Formula  Space group  Case  Functional  Result
Mg16Sn16SbP31  C2  -  r2SCANh  calculated band gap E_g 2.14 eV
orthorhombic V₃CAs  Cmcm  (130) surface plane  BEEF-vdW, on RPBE's structures  ΔE_ads of H* (DFT, BEEF-vdW) -0.63 eV
rhombohedral LiScZn₁₇  R3m  -  r2SCAN+rVV10  rigidity modulus 46 GPa; Young's modulus (Y) 118 GPa
orthorhombic Ca₃Pt₂Cu  Pnma  (001) surface plane  r2SCAN meta-GGA  workfunction 3.14 eV
RaCu  P63/mmc  (0001) surface  r2SCAN+rVV10  surface energy γ 0.29 J m⁻²
NaRh4As3  P4/mmm  (001) surface  r2SCAN meta-GGA  workfunction 2.73 eV
La2C2Te  C2/c  (31-1) surface  r2SCAN+rVV10  surface energy γ 0.66 J m⁻²
LuCu4Al7O16  P2/m  -  r2SCAN+U  bulk modulus K 188 GPa
orthorhombic Na₂PdO₂  Immm  point defect V_O×, O-rich growth conditions  r2SCAN meta-GGA  ΔE_f 3.31 eV
rhombohedral Ag₂PtF₆  R3̄  -  r2SCAN+D4  bulk modulus K 39 GPa
tetragonal Cr₈Ru  I4/mmm  -  r2SCAN+rVV10  E_f 0.05 eV per atom
hexagonal molybdenum disulfide  P6₃/mmc  point defect Re_Mo  the study of a defect (r2SCAN+rVV10, against HSE06's band edges)  E_f(defect) at E_F = (E_V + E_C)/2 for the most favorable chemical potentials 0.72 eV
monoclinic SrYCl₅  C2/c  -  r2SCAN meta-GGA  r2SCAN high-frequency relative permittivity 3.40
monoclinic Ti₃SnO₈  P2/m  -  r2SCAN meta-GGA  rigidity modulus 109 GPa; Young's modulus (Y) 280 GPa
cubic BaAuGa  P2₁3  (110) surface plane  r2SCAN+rVV10  surface energy γ 0.88 J m⁻²
hexagonal FeGe  P6/mmm  (10-13) surface  r2SCAN meta-GGA  workfunction 4.67 eV